Computed values

formula, symmetry, functional, remark, result
rhombohedral InSe, -, r2SCAN+rVV10 and r2SCAN, signs depend on the cell's orientation, piezoelectric stress coefficient (e15) 0.04 C/m²; piezoelectric stress coefficient (e22) -0.02 C/m²; piezoelectric stress coefficient (e31) 0.02 C/m²; piezoelectric stress coefficient (e33) 0.00 C/m²
HgZnTe2, Pmn2_1, r2SCAN+rVV10 and r2SCAN, signs depend on the cell's orientation, piezoelectric stress coefficient (e15) -0.02 C/m²; piezoelectric stress coefficient (e24) 0.09 C/m²; piezoelectric stress coefficient (e31) -0.08 C/m²; piezoelectric stress coefficient (e32) 0.02 C/m²; piezoelectric stress coefficient (e33) 0.05 C/m²
ScZrTaO6, P4_2nm, r²SCAN, signs depend on the cell's orientation, piezoelectric stress coefficient (e15) -0.11 C/m²; piezoelectric stress coefficient (e31) -0.19 C/m²; piezoelectric stress coefficient (e33) -0.15 C/m²
IrSi3As2, P1, r²SCAN, signs depend on the cell's orientation, piezoelectric stress coefficient (e11) -0.12 C/m²; piezoelectric stress coefficient (e12) -0.13 C/m²; piezoelectric stress coefficient (e13) 0.00 C/m²; piezoelectric stress coefficient (e14) 0.06 C/m²; piezoelectric stress coefficient (e15) 0.00 C/m²; piezoelectric stress coefficient (e16) -0.06 C/m²
Ca4BiSbO, I4mm, r2SCAN+rVV10 and r2SCAN, signs depend on the cell's orientation, piezoelectric stress coefficient (e15) -0.01 C/m²; piezoelectric stress coefficient (e31) -0.04 C/m²; piezoelectric stress coefficient (e33) 1.61 C/m²
Rb2TeSe2, Cmc2_1, r2SCAN+rVV10 and r2SCAN, signs depend on the cell's orientation, piezoelectric stress coefficient (e15) 0.47 C/m²; piezoelectric stress coefficient (e24) -0.02 C/m²; piezoelectric stress coefficient (e31) 0.49 C/m²; piezoelectric stress coefficient (e32) 0.15 C/m²; piezoelectric stress coefficient (e33) 0.55 C/m²
NaScP2S6, Fdd2, r²SCAN, signs depend on the cell's orientation, piezoelectric stress coefficient (e15) -0.03 C/m²; piezoelectric stress coefficient (e24) 0.05 C/m²; piezoelectric stress coefficient (e31) -0.06 C/m²; piezoelectric stress coefficient (e32) 0.04 C/m²; piezoelectric stress coefficient (e33) -0.04 C/m²
SrTeSe2, Pmn2_1, r2SCAN+rVV10 and r2SCAN, signs depend on the cell's orientation, piezoelectric stress coefficient (e15) -0.56 C/m²; piezoelectric stress coefficient (e24) 0.11 C/m²; piezoelectric stress coefficient (e31) -1.60 C/m²; piezoelectric stress coefficient (e32) -0.27 C/m²; piezoelectric stress coefficient (e33) -0.57 C/m²